[rev-vdW-DF2] CuGeO2 (P4/nmm): average volume per atom = 13.4 Å3/atom
[EAM (force field)] rhombohedral intermetallic PtCu4Al2 (R3m, #160), +0.8% uniaxial strain parallel to [0001]: strain energy = 0.360 meV per atom, uniaxial stress σ (positive in tension) = 1.058 GPa